{"formula": "gaseous In(SH)2", "case": "name: bis(sulfanyl)indium", "xc": "binary-encounter-Bethe (BEB) theory on G0W0 levels//ωB97X-D3(BJ)", "remark": "not checked against measurements", "total electron-impact ionization cross section Q_ion(10 eV) [Å²]": 0.333, "total electron-impact ionization cross section Q_ion(12 eV) [Å²]": 1.56, "total electron-impact ionization cross section Q_ion(15 eV) [Å²]": 3.70, "total electron-impact ionization cross section Q_ion(20 eV) [Å²]": 6.84, "total electron-impact ionization cross section Q_ion(30 eV) [Å²]": 10.5, "total electron-impact ionization cross section Q_ion(50 eV) [Å²]": 13.1}
{"formula": "gaseous GeH2Cl", "case": "name: chlorogermyl radical", "xc": "binary-encounter-Bethe (BEB) theory on G0W0 levels//ωB97X-D3(BJ)", "remark": "not checked against measurements", "total electron-impact ionization cross section Q_ion(10 eV) [Å²]": 0.108, "total electron-impact ionization cross section Q_ion(12 eV) [Å²]": 0.398, "total electron-impact ionization cross section Q_ion(15 eV) [Å²]": 1.60, "total electron-impact ionization cross section Q_ion(20 eV) [Å²]": 3.69, "total electron-impact ionization cross section Q_ion(30 eV) [Å²]": 6.31, "total electron-impact ionization cross section Q_ion(50 eV) [Å²]": 7.97}
{"formula": "gaseous SiCl2(C2H4)", "case": "name: dichloro(ethylene)silicon", "xc": "binary-encounter-Bethe (BEB) theory on G0W0 levels//ωB97X-D3(BJ)", "remark": "not checked against measurements", "total electron-impact ionization cross section Q_ion(10 eV) [Å²]": 0.0456, "total electron-impact ionization cross section Q_ion(12 eV) [Å²]": 0.447, "total electron-impact ionization cross section Q_ion(15 eV) [Å²]": 2.15, "total electron-impact ionization cross section Q_ion(20 eV) [Å²]": 5.81, "total electron-impact ionization cross section Q_ion(30 eV) [Å²]": 10.9, "total electron-impact ionization cross section Q_ion(50 eV) [Å²]": 14.7}
{"formula": "gaseous RuMeF2", "case": "name: difluoro(methyl)ruthenium", "xc": "binary-encounter-Bethe (BEB) theory on Hartree-Fock orbitals with an ωB97M-V threshold", "remark": "not checked against measurements", "total electron-impact ionization cross section Q_ion(10 eV) [Å²]": 0.00458}
{"formula": "gaseous MoEtCl", "case": "name: chloro(ethyl)molybdenum", "xc": "binary-encounter-Bethe (BEB) theory on G0W0 levels//ωB97X-D3(BJ)", "remark": "not checked against measurements", "total electron-impact ionization cross section Q_ion(10 eV) [Å²]": 0.594, "total electron-impact ionization cross section Q_ion(12 eV) [Å²]": 1.75, "total electron-impact ionization cross section Q_ion(15 eV) [Å²]": 4.08, "total electron-impact ionization cross section Q_ion(20 eV) [Å²]": 7.76, "total electron-impact ionization cross section Q_ion(30 eV) [Å²]": 12.5, "total electron-impact ionization cross section Q_ion(50 eV) [Å²]": 15.8}
{"formula": "gaseous Si(iPr)F2", "case": "name: difluoro(isopropyl)silicon", "xc": "binary-encounter-Bethe (BEB) theory on G0W0 levels//ωB97X-D3(BJ)", "remark": "not checked against measurements", "total electron-impact ionization cross section Q_ion(10 eV) [Å²]": 0.102, "total electron-impact ionization cross section Q_ion(12 eV) [Å²]": 0.309, "total electron-impact ionization cross section Q_ion(15 eV) [Å²]": 1.16, "total electron-impact ionization cross section Q_ion(20 eV) [Å²]": 3.79, "total electron-impact ionization cross section Q_ion(30 eV) [Å²]": 8.20, "total electron-impact ionization cross section Q_ion(50 eV) [Å²]": 12.1}
{"formula": "gaseous TeH(NHtBu)", "case": "name: (tert-butylamido)hydridotellurium", "xc": "binary-encounter-Bethe (BEB) theory on G0W0 levels//ωB97X-D3(BJ)", "remark": "not checked against measurements", "total electron-impact ionization cross section Q_ion(10 eV) [Å²]": 0.725, "total electron-impact ionization cross section Q_ion(12 eV) [Å²]": 1.76, "total electron-impact ionization cross section Q_ion(15 eV) [Å²]": 4.15, "total electron-impact ionization cross section Q_ion(20 eV) [Å²]": 8.77, "total electron-impact ionization cross section Q_ion(30 eV) [Å²]": 15.1, "total electron-impact ionization cross section Q_ion(50 eV) [Å²]": 19.6}
{"formula": "gaseous GaHCl", "case": "name: chlorohydridogallium", "xc": "binary-encounter-Bethe (BEB) theory on G0W0 levels//ωB97X-D3(BJ)", "remark": "not checked against measurements", "total electron-impact ionization cross section Q_ion(10 eV) [Å²]": 0.149, "total electron-impact ionization cross section Q_ion(12 eV) [Å²]": 0.421, "total electron-impact ionization cross section Q_ion(15 eV) [Å²]": 1.56, "total electron-impact ionization cross section Q_ion(20 eV) [Å²]": 3.38, "total electron-impact ionization cross section Q_ion(30 eV) [Å²]": 5.52, "total electron-impact ionization cross section Q_ion(50 eV) [Å²]": 7.04}
{"formula": "gaseous Si(CF3)", "case": "name: (trifluoromethyl)silicon", "xc": "binary-encounter-Bethe (BEB) theory on G0W0 levels//ωB97X-D3(BJ)", "remark": "not checked against measurements", "total electron-impact ionization cross section Q_ion(10 eV) [Å²]": 0.206, "total electron-impact ionization cross section Q_ion(12 eV) [Å²]": 0.573, "total electron-impact ionization cross section Q_ion(15 eV) [Å²]": 1.18, "total electron-impact ionization cross section Q_ion(20 eV) [Å²]": 2.54, "total electron-impact ionization cross section Q_ion(30 eV) [Å²]": 5.05, "total electron-impact ionization cross section Q_ion(50 eV) [Å²]": 7.39}
{"formula": "gaseous InCl2(hmds)", "case": "name: (bis(trimethylsilyl)amido)dichloroindium", "xc": "binary-encounter-Bethe (BEB) theory on Hartree-Fock orbitals with an ωB97M-V threshold", "remark": "not checked against measurements", "total electron-impact ionization cross section Q_ion(10 eV) [Å²]": 0.167, "total electron-impact ionization cross section Q_ion(12 eV) [Å²]": 0.546, "total electron-impact ionization cross section Q_ion(15 eV) [Å²]": 3.31, "total electron-impact ionization cross section Q_ion(20 eV) [Å²]": 11.2, "total electron-impact ionization cross section Q_ion(30 eV) [Å²]": 22.3, "total electron-impact ionization cross section Q_ion(50 eV) [Å²]": 31.6}
{"formula": "gaseous Se(OiPr)2", "case": "name: diisopropoxoselenium", "xc": "binary-encounter-Bethe (BEB) theory on Hartree-Fock orbitals with an ωB97M-V threshold", "remark": "not checked against measurements", "total electron-impact ionization cross section Q_ion(10 eV) [Å²]": 0.386, "total electron-impact ionization cross section Q_ion(12 eV) [Å²]": 0.864, "total electron-impact ionization cross section Q_ion(15 eV) [Å²]": 2.39, "total electron-impact ionization cross section Q_ion(20 eV) [Å²]": 6.94, "total electron-impact ionization cross section Q_ion(30 eV) [Å²]": 14.1, "total electron-impact ionization cross section Q_ion(50 eV) [Å²]": 20.4}
{"formula": "gaseous Se(NH2)(NEt2)", "case": "name: amido(diethylamido)selenium", "xc": "binary-encounter-Bethe (BEB) theory on Hartree-Fock orbitals with an ωB97M-V threshold", "remark": "not checked against measurements", "total electron-impact ionization cross section Q_ion(10 eV) [Å²]": 0.420, "total electron-impact ionization cross section Q_ion(12 eV) [Å²]": 1.20, "total electron-impact ionization cross section Q_ion(15 eV) [Å²]": 2.97, "total electron-impact ionization cross section Q_ion(20 eV) [Å²]": 6.99, "total electron-impact ionization cross section Q_ion(30 eV) [Å²]": 13.1, "total electron-impact ionization cross section Q_ion(50 eV) [Å²]": 18.1}